| formula | case | functional | remark | ¹¹⁵In hyperfine tensor average (A_xx + A_yy + A_zz)/3 [MHz] | principal value of A(¹¹⁵In) with the smallest magnitude [MHz] | ¹¹⁵In hyperfine interaction along the principal axis of second-strongest coupling [MHz] | ¹¹⁵In hyperfine coupling tensor principal component (largest in magnitude) [MHz] |
|---|---|---|---|---|---|---|---|
| amorphous InGaZnO4 of low density (4.75 g/cm³) | In atom (neighbours O at 2.10, 2.13, 2.23 and 2.33 Å; nearest metal Ga at 2.91 Å; 1.97 Å from the defect) with the most spin in its sphere at an O vacancy (charge +1; the missing O was bonded to 2 In and 1 Ga; nearest metals Ga at 1.9 Å, In at 2.0 Å, In at 2.5 Å, Ga at 3.3 Å and In at 3.7 Å) | HSE06 on r2SCAN geometries | not checked against measurements; a learned potential made the glass; this method's Ga and In couplings were 30 to 70% too small in two measured radicals; the isotropic part lacks core polarization; this form is never the stable one in HSE06 | 2645 | 2572 | 2575 | 2789 |